{"formula": "Rh14CuZn", "sg": "P4/mmm", "xc": "DFT (r2SCAN)", "interband ε2 at 3 eV": 16, "interband ε2 at 5 eV": 4.3}
{"formula": "PtPdTiSc", "sg": "F-43m", "xc": "DFT (r2SCAN)", "interband ε2 at 3 eV": 6.3, "interband ε2 at 5 eV": 13}
{"formula": "Ga2MgSc2", "sg": "P4/mbm", "xc": "DFT (r2SCAN)", "interband ε2 at 0.5 eV": 75, "interband ε2 at 0.75 eV": 45, "interband ε2 at 1 eV": 21, "interband ε2 at 1.25 eV": 21, "interband ε2 at 1.5 eV": 21, "interband ε2 at 2 eV": 16}
{"formula": "ZnCuPd", "sg": "P21/m", "xc": "DFT (r2SCAN)", "interband ε2 at 3 eV": 8.0, "interband ε2 at 5 eV": 5.3}
{"formula": "RuNiHf2", "sg": "P4/mmm", "xc": "DFT (r2SCAN)", "interband ε2 at 0.5 eV": 86, "interband ε2 at 0.75 eV": 45, "interband ε2 at 1 eV": 26, "interband ε2 at 1.25 eV": 21, "interband ε2 at 1.5 eV": 20, "interband ε2 at 2 eV": 16}
{"formula": "Ir2Sc5", "sg": "C2/c", "xc": "DFT (r2SCAN)", "interband ε2 at 3 eV": 13, "interband ε2 at 5 eV": 9.4}
{"formula": "BaScMgPt2", "sg": "I-4m2", "xc": "DFT (r2SCAN)", "interband ε2 at 3 eV": 9.1, "interband ε2 at 5 eV": 6.5}
{"formula": "Cu3PdCa2P4", "sg": "P-4m2", "xc": "DFT (r2SCAN)", "interband ε2 at 0.5 eV": 54, "interband ε2 at 0.75 eV": 43, "interband ε2 at 1 eV": 30, "interband ε2 at 1.25 eV": 18, "interband ε2 at 1.5 eV": 8.2, "interband ε2 at 2 eV": 5.7}
{"formula": "Pd2Pt3Ag", "sg": "P4/mmm", "xc": "DFT (r2SCAN)", "interband ε2 at 0.5 eV": 133, "interband ε2 at 0.75 eV": 72, "interband ε2 at 1 eV": 48, "interband ε2 at 1.25 eV": 37, "interband ε2 at 1.5 eV": 30, "interband ε2 at 2 eV": 20}
{"formula": "Co3Mg2P", "sg": "R-3m", "xc": "DFT (r2SCAN)", "interband ε2 at 3 eV": 9.7, "interband ε2 at 5 eV": 7.5}
{"formula": "Ga8CoZr2", "sg": "P4/mmm", "xc": "DFT (r2SCAN)", "interband ε2 at 0.5 eV": 60, "interband ε2 at 0.75 eV": 46, "interband ε2 at 1 eV": 37, "interband ε2 at 1.25 eV": 33, "interband ε2 at 1.5 eV": 24, "interband ε2 at 2 eV": 23}
{"formula": "Ba2Pd6InAl", "sg": "C2/m", "xc": "DFT (r2SCAN)", "interband ε2 at 3 eV": 10, "interband ε2 at 5 eV": 3.8}